Calculated properties

formula, symmetry, method, result
K2Hg3F8, C2/m, DFT (r2SCAN), density 5.51 g/cm³; energy above competing phases 33 meV/atom; cohesive energy 2.79 eV/atom
PbZrO4, I41/a, DFT (r2SCAN), density 8.23 g/cm³; energy above competing phases 46 meV/atom; cohesive energy 5.59 eV/atom
CrBa3O5, I4/mcm, r²SCAN+U, density 5.81 g/cm³; energy above competing phases -9 meV/atom
RuInO4, P21/c, DFT (r2SCAN), density 6.61 g/cm³; energy above competing phases 5 meV/atom; cohesive energy 4.71 eV/atom
silver metagermanate, P212121, r²SCAN+rVV10, density 6.62 g/cm³; energy above competing phases 30 meV/atom; cohesive energy 4.16 eV/atom
ScV2Ga4, I4/mmm, DFT (r2SCAN), density 6.45 g/cm³; energy above competing phases -66 meV/atom; cohesive energy 4.04 eV/atom; states at Fermi level 0.42 per eV per atom
Fe2GaSi, P4/mmm, DFT (r2SCAN), density 8.00 g/cm³; energy above competing phases 141 meV/atom; cohesive energy 4.27 eV/atom; states at Fermi level 0.71 per eV per atom
MoHfSb4, Cm, r²SCAN+rVV10, density 9.24 g/cm³; energy above competing phases -5 meV/atom; cohesive energy 4.24 eV/atom; states at Fermi level 0.08 per eV per atom
Cd3Sm4, R-3, DFT (r2SCAN), density 7.92 g/cm³; energy above competing phases 47 meV/atom; states at Fermi level 1.12 per eV per atom
perovskite erbium orthochromite, -, r²SCAN+U, density 8.27 g/cm³; energy above competing phases -50 meV/atom
Th3La3Si4, Amm2, DFT (r2SCAN), density 7.58 g/cm³; energy above competing phases 54 meV/atom; cohesive energy 5.47 eV/atom; states at Fermi level 0.98 per eV per atom
Ga3Co2La3, Cmcm, DFT (r2SCAN), density 7.08 g/cm³; energy above competing phases 105 meV/atom; cohesive energy 4.13 eV/atom; states at Fermi level 0.61 per eV per atom